Computed values

crystal  symmetry  case  functional  remark  work function [eV]
YbAuIn (101̄0) surface  P6̄2m  film 20.2 angstroms in thickness  hybrid DFT (HSE06)  -  3.19
La₂NiCuGe₂ (112̄0) surface  P6̄m2  film 6.2 angstroms in thickness  DFT (LDA)  -  3.65
Cu₈Sb  -  (110) slab, around 11 Å in thickness  MS1  -  4.53
PtTa₂Se₆  C2/m  freestanding sheet, 2 monolayers  mBEEF  doubtful  5.28
SrAgAl₂Si (010) surface  Imm2  film 8.8 angstroms in thickness  DFT-PBEsol  -  3.71
B19 WIr (001) surface  -  film 9.6 angstroms in thickness  DFT-PBEsol  -  5.23
ZrNbTe₄  C2/m  freestanding sheet, 1L nanosheet  DFT (r2SCAN)  -  4.73
LaPd₅Ag₂ (100) surface  I4/mmm  film 6.2 angstroms in thickness  DFT-PBEsol  -  4.14
Zr2AgAl2  P4/mbm  (100) surface, 16.6 Å film  hybrid DFT (HSE06)  -  3.82
PdAu8  I4/mmm  (110) surface, 12.2 Å film  DFT (r2SCAN)  -  5.14
Mg₃La₄Y (110) surface  P4/mmm  film 13.6 angstroms in thickness  r2SCAN+SOC  -  3.03
Zr2S  P-3m1  (11-20) surface, 10.6 Å film  DFT-PBEsol  -  3.40
TiRuSi (100) surface  Pnma  film 9.0 angstroms in thickness  MS0  -  4.72
Nb2Ru3In  P4/mmm  (110) surface, 9.0 Å film  HISS  -  4.67
Y2Cu2GeSn  P3m1  (11-20) surface, 6.5 Å film  hybrid DFT (HSE06)  -  4.11
CaZnPb  -  (101̄0) slab, around 12 Å in thickness  hybrid DFT (HSE06)  doubtful  4.04